crystal & system & method & remark & log10 of the relative uptake rate on Cu(111) versus SiOCH at 150 °C & log10 of the relative uptake rate on Cu(111) versus SiOCH at 250 °C \\
\hline
bare Cu(111) versus methylated amorphous SiO2 (a model of SiOCH), with 2.8 Si-CH3 and 1.4 OH per nm² & initial uptake of bis(cyclopentadienyl)ruthenium after the inhibitor butanethiol (100 Pa; a layer with a one-molecule gap in each cell wherever it stays), precursor at 10 Pa & transition-state theory on optB88-vdW//r2SCAN+rVV10 (no better than guessing on published processes) & r2SCAN+rVV10 missed its lab check on sticking probabilities; first steps on ideal surfaces, not a film's selectivity; one patch of a glass that a learned potential made; the slab may have a lower form; this approach missed its lab check on selectivity; uptake on Cu(111) is rough; uptake on SiOCH may be too low & -7.9 & -7.2 \\